Task: estimate the harmonic transition-state theory on RPBE//rev-vdW-DF2 result for the reaction Ti(cyclo[CCHCHCHCH])* → Ti* + cyclo[CCHCHCHCH]* on Si-terminated C54-TiSi2(111) precovered with 2.2 Ti(Cp) per nm² (A = 1.82 nm²) (remark: only an estimate, as no saddle converged).
Answer: decadic logarithm of the forward rate coefficient in s⁻¹ at 200 °C -7.4, decadic logarithm of the forward rate coefficient in s⁻¹ at 300 °C -3.8 and decadic logarithm of the forward rate coefficient in s⁻¹ at 400 °C -1.2

Q: What does harmonic transition-state theory on rev-vdW-DF2 give for the decomposition of adsorbed Ta(NH3)I3 to adsorbed Ta(NH3)I2 and adsorbed I on the nitrogen-terminated (10-11) face of ε-TaN (remark: this method missed its lab check on barriers; the saddle has no imaginary mode on a rigid slab)?
A: The decadic logarithm of the forward rate coefficient in s⁻¹ at 200 °C is 11.9, the decadic logarithm of the forward rate coefficient in s⁻¹ at 300 °C is 11.9, the decadic logarithm of the forward rate coefficient in s⁻¹ at 400 °C is 12.0 and the log10 of the reverse rate constant in s⁻¹ at 300 °C, per site at unit coverages is 5.2.

Task: estimate the harmonic transition-state theory on rev-vdW-DF2 result for the surface reaction CH2C(C)C_ads → CH2CC_ads + C_ads over Ru(0001) (remark: this method missed its lab check on barriers).
Answer: decadic logarithm of the forward rate coefficient in s⁻¹ at 200 °C 8.3, decadic logarithm of the forward rate coefficient in s⁻¹ at 300 °C 9.3, decadic logarithm of the forward rate coefficient in s⁻¹ at 400 °C 9.9 and log10 of the reverse rate constant in s⁻¹ at 300 °C, per site at unit coverages 2.7

Q: What does harmonic transition-state theory on RPBE//rev-vdW-DF2 give for the reaction MoO(HCl)NCl3* → MoONCl3* + HCl* on Mo/N-terminated β-Mo2N(001) (remark: only an estimate, as no saddle converged)?
A: The decadic logarithm of the forward rate coefficient in s⁻¹ at 200 °C is 13.0, the decadic logarithm of the forward rate coefficient in s⁻¹ at 300 °C is 13.1 and the decadic logarithm of the forward rate coefficient in s⁻¹ at 400 °C is 13.0.

Task: estimate the harmonic transition-state theory on optB88-vdW//rev-vdW-DF2 result for decomposition of adsorbed CCCCC to adsorbed CCCC and adsorbed atomic carbon on Al-terminated Al3Ta(110) (remark: the same calculation in rev-vdW-DF2 missed its lab check on barriers).
Answer: decadic logarithm of the forward rate coefficient in s⁻¹ at 200 °C -0.3, decadic logarithm of the forward rate coefficient in s⁻¹ at 300 °C 1.9, decadic logarithm of the forward rate coefficient in s⁻¹ at 400 °C 3.5 and log10 of the reverse rate constant in s⁻¹ at 300 °C, per site at unit coverages 8.4

Task: estimate the harmonic transition-state theory on RPBE//rev-vdW-DF2 result for *SiF2CH3 → *SiFCH3 + *F on NiSi2(111) (Si-terminated).
Answer: decadic logarithm of the forward rate coefficient in s⁻¹ at 200 °C 0.8, decadic logarithm of the forward rate coefficient in s⁻¹ at 300 °C 2.8, decadic logarithm of the forward rate coefficient in s⁻¹ at 400 °C 4.2 and log10 of the reverse rate constant in s⁻¹ at 300 °C, per site at unit coverages 5.7

Q: What does harmonic transition-state theory on optB88-vdW//rev-vdW-DF2 give for splitting of CH2OH* into co-products CH2* and OH* on the (111) face of iridium (remark: the same calculation in rev-vdW-DF2 missed its lab check on barriers; further bonds break past the saddle)?
A: The decadic logarithm of the forward rate coefficient in s⁻¹ at 200 °C is 7.9, the decadic logarithm of the forward rate coefficient in s⁻¹ at 300 °C is 9.1, the decadic logarithm of the forward rate coefficient in s⁻¹ at 400 °C is 9.9 and the log10 of the reverse rate constant in s⁻¹ at 300 °C, per site at unit coverages is 9.3.

Task: estimate the harmonic transition-state theory on r2SCAN+rVV10//rev-vdW-DF2 result for the reaction Ir(C2H5)F5* → Ir(C2H4)F5* + H* on Al/Ir-terminated IrAl(110) (remark: the same calculation in rev-vdW-DF2 missed its lab check on barriers; the path may rise further; only an estimate, as no saddle converged; further bonds break past the saddle).
Answer: decadic logarithm of the forward rate coefficient in s⁻¹ at 200 °C 11.1, decadic logarithm of the forward rate coefficient in s⁻¹ at 300 °C 11.1, decadic logarithm of the forward rate coefficient in s⁻¹ at 400 °C 11.1 and log10 of the reverse rate constant in s⁻¹ at 300 °C, per site at unit coverages 5.3

Task: estimate the harmonic transition-state theory on rev-vdW-DF2 result for the reaction BC* → B* + C* on Rh(211) (remark: this method missed its lab check on barriers).
Answer: decadic logarithm of the forward rate coefficient in s⁻¹ at 200 °C 7.6, decadic logarithm of the forward rate coefficient in s⁻¹ at 300 °C 8.6, decadic logarithm of the forward rate coefficient in s⁻¹ at 400 °C 9.2 and log10 of the reverse rate constant in s⁻¹ at 300 °C, per site at unit coverages 1.7

Q: What does harmonic transition-state theory on RPBE//rev-vdW-DF2 give for the reaction COOH* → CO* + OH* on Co(0001) (remark: the saddle is mainly another motion than the bond's breaking)?
A: The decadic logarithm of the forward rate coefficient in s⁻¹ at 200 °C is 10.3, the decadic logarithm of the forward rate coefficient in s⁻¹ at 300 °C is 10.8, the decadic logarithm of the forward rate coefficient in s⁻¹ at 400 °C is 11.2 and the log10 of the reverse rate constant in s⁻¹ at 300 °C, per site at unit coverages is 1.6.

Q: What does harmonic transition-state theory on r2SCAN+rVV10//rev-vdW-DF2 give for PH* → H* + P* on Co/Si-terminated CoSi(100) (remark: the same calculation in rev-vdW-DF2 missed its lab check on barriers; the slab's lower magnetic state isn't used)?
A: The decadic logarithm of the forward rate coefficient in s⁻¹ at 200 °C is 12.9, the decadic logarithm of the forward rate coefficient in s⁻¹ at 300 °C is 12.9, the decadic logarithm of the forward rate coefficient in s⁻¹ at 400 °C is 13.0 and the log10 of the reverse rate constant in s⁻¹ at 300 °C, per site at unit coverages is 12.5.

Q: What does harmonic transition-state theory on rev-vdW-DF2 give for the loss of one F atom from adsorbed AlFI3 to the Al/Rh-terminated RhAl(110) surface, leaving AlI3* and F* (remark: this method missed its lab check on barriers; an adsorbate has partly split; only an estimate, as no saddle converged; further bonds break past the saddle)?
A: The decadic logarithm of the forward rate coefficient in s⁻¹ at 200 °C is -0.7, the decadic logarithm of the forward rate coefficient in s⁻¹ at 300 °C is 1.7 and the decadic logarithm of the forward rate coefficient in s⁻¹ at 400 °C is 3.4.

Q: What does harmonic transition-state theory on rev-vdW-DF2 give for the reaction TiCl* → Ti* + Cl* on Si-terminated TiSi(210) (axes b < c < a) (remark: this method missed its lab check on barriers; the saddle has no imaginary mode on a rigid slab)?
A: The decadic logarithm of the forward rate coefficient in s⁻¹ at 200 °C is 2.1, the decadic logarithm of the forward rate coefficient in s⁻¹ at 300 °C is 4.1 and the decadic logarithm of the forward rate coefficient in s⁻¹ at 400 °C is 5.6.

Task: estimate the harmonic transition-state theory on optB88-vdW//rev-vdW-DF2 result for the reaction Cu(CH3CH(CH2)CH3)* → Cu(CH3C(CH2)CH3)* + H* on Al-terminated θ-CuAl2(001) (remark: the same calculation in rev-vdW-DF2 missed its lab check on barriers; the barrier may be too low, as DFT didn't follow the whole path).
Answer: decadic logarithm of the forward rate coefficient in s⁻¹ at 200 °C 5.8, decadic logarithm of the forward rate coefficient in s⁻¹ at 300 °C 7.1, decadic logarithm of the forward rate coefficient in s⁻¹ at 400 °C 8.0 and log10 of the reverse rate constant in s⁻¹ at 300 °C, per site at unit coverages 7.0

Task: estimate the harmonic transition-state theory on rev-vdW-DF2 result for the reaction CHC* → C2* + H* on Al/Ni-terminated NiAl(110) (remark: this method missed its lab check on barriers).
Answer: decadic logarithm of the forward rate coefficient in s⁻¹ at 200 °C 0.7, decadic logarithm of the forward rate coefficient in s⁻¹ at 300 °C 2.9, decadic logarithm of the forward rate coefficient in s⁻¹ at 400 °C 4.4 and log10 of the reverse rate constant in s⁻¹ at 300 °C, per site at unit coverages 4.6

Q: What does harmonic transition-state theory on RPBE//rev-vdW-DF2 give for the reaction Mo(CH3)Cl4* → MoCl4* + CH3* on Mo(321) (remark: only an estimate, as no saddle converged)?
A: The decadic logarithm of the forward rate coefficient in s⁻¹ at 200 °C is 6.4, the decadic logarithm of the forward rate coefficient in s⁻¹ at 300 °C is 7.5, the decadic logarithm of the forward rate coefficient in s⁻¹ at 400 °C is 8.3 and the log10 of the reverse rate constant in s⁻¹ at 300 °C, per site at unit coverages is -1.7.

Task: estimate the harmonic transition-state theory on optB88-vdW//rev-vdW-DF2 result for the reaction Al(CH3)3F* + TiF3* → Al(CH3)2F* + Ti(CH3)F3* on the Al-terminated Al3Ti(110) surface (remark: the same calculation in rev-vdW-DF2 missed its lab check on barriers).
Answer: log10 of the forward rate constant in site⁻¹ s⁻¹ at 200 °C and unit coverages 10.8, log10 of the forward rate constant in site⁻¹ s⁻¹ at 300 °C and unit coverages 11.1, log10 of the forward rate constant in site⁻¹ s⁻¹ at 400 °C and unit coverages 11.3 and log10 of the reverse rate constant in s⁻¹ at 300 °C, per site at unit coverages 4.5

Q: What does harmonic transition-state theory on rev-vdW-DF2 give for NH2NH* → NHNH* + H* on Cu(111) (remark: this method missed its lab check on barriers)?
A: The decadic logarithm of the forward rate coefficient in s⁻¹ at 200 °C is 0.0, the decadic logarithm of the forward rate coefficient in s⁻¹ at 300 °C is 2.4, the decadic logarithm of the forward rate coefficient in s⁻¹ at 400 °C is 4.2 and the log10 of the reverse rate constant in s⁻¹ at 300 °C, per site at unit coverages is 6.7.

Q: What does harmonic transition-state theory on RPBE//rev-vdW-DF2 give for the reaction Ti(N(CH3)2)2Cl* + AlH3Cl* → TiH(N(CH3)2)2Cl* + AlH2Cl* on Al-terminated γ-TiAl(110) (remark: a bond is so stretched that an adsorbate may be little more than its pieces)?
A: The log10 of the forward rate constant in site⁻¹ s⁻¹ at 200 °C and unit coverages is 9.1, the log10 of the forward rate constant in site⁻¹ s⁻¹ at 300 °C and unit coverages is 9.8, the log10 of the forward rate constant in site⁻¹ s⁻¹ at 400 °C and unit coverages is 10.3 and the log10 of the reverse rate constant in s⁻¹ at 300 °C, per site at unit coverages is 9.6.

Q: What does harmonic transition-state theory on optB88-vdW//rev-vdW-DF2 give for dissociation of cyclic CH(SiI3)CHCHCHCH* into (Cp)* + SiI3* on Si-terminated CoSi2(111) (remark: the same calculation in rev-vdW-DF2 missed its lab check on barriers)?
A: The decadic logarithm of the forward rate coefficient in s⁻¹ at 200 °C is 3.1, the decadic logarithm of the forward rate coefficient in s⁻¹ at 300 °C is 5.1, the decadic logarithm of the forward rate coefficient in s⁻¹ at 400 °C is 6.5, the log10 of the reverse rate constant in s⁻¹ at 300 °C, per site at unit coverages is -0.8 and the common logarithm of the reaction probability per molecule striking the surface from the gas at 300 °C is -4.5.

Q: What does harmonic transition-state theory on RPBE//rev-vdW-DF2 give for the reaction Hacac* → acac* + H* on Si-terminated IrSi(011) (axes b < a < c) (Hacac: acetylacetone (enol), acac: acetylacetonate)?
A: The decadic logarithm of the forward rate coefficient in s⁻¹ at 200 °C is 10.9, the decadic logarithm of the forward rate coefficient in s⁻¹ at 300 °C is 11.2, the decadic logarithm of the forward rate coefficient in s⁻¹ at 400 °C is 11.5, the log10 of the reverse rate constant in s⁻¹ at 300 °C, per site at unit coverages is 9.8 and the common logarithm of the reaction probability per molecule striking the surface from the gas at 300 °C is -5.9.

Q: What does harmonic transition-state theory on rev-vdW-DF2 give for the elementary step CH3CHCH* → CH2CHCH* + H* on the Si-terminated (011) surface of MnP-type RhSi (axes b < a < c) (remark: this method missed its lab check on barriers)?
A: The decadic logarithm of the forward rate coefficient in s⁻¹ at 200 °C is 3.4, the decadic logarithm of the forward rate coefficient in s⁻¹ at 300 °C is 4.9, the decadic logarithm of the forward rate coefficient in s⁻¹ at 400 °C is 5.9 and the log10 of the reverse rate constant in s⁻¹ at 300 °C, per site at unit coverages is 4.8.

Task: estimate the harmonic transition-state theory on RPBE//rev-vdW-DF2 result for the reaction Ti(N(CH3)2)* + H* → Ti* + HN(CH3)2* on N/Ti-terminated TiN(100) (remark: the saddle is only one stage's, and another may be higher; DFT didn't follow the whole path).
Answer: log10 of the forward rate constant in site⁻¹ s⁻¹ at 200 °C and unit coverages 2.7, log10 of the forward rate constant in site⁻¹ s⁻¹ at 300 °C and unit coverages 4.7, log10 of the forward rate constant in site⁻¹ s⁻¹ at 400 °C and unit coverages 6.1 and log10 of the reverse rate constant in s⁻¹ at 300 °C, per site at unit coverages 11.5

Q: What does harmonic transition-state theory on r2SCAN+rVV10//rev-vdW-DF2 give for SiHOC(CH3)(CHC(CH3)(O))* → SiOC(CH3)(CHC(CH3)(O))* + H* on Ni/Si-terminated NiSi(111) (remark: the same calculation in rev-vdW-DF2 missed its lab check on barriers; the saddle has no imaginary mode on a rigid slab; the saddle is mainly another motion than the bond's breaking)?
A: The decadic logarithm of the forward rate coefficient in s⁻¹ at 200 °C is 7.9, the decadic logarithm of the forward rate coefficient in s⁻¹ at 300 °C is 8.6 and the decadic logarithm of the forward rate coefficient in s⁻¹ at 400 °C is 9.1.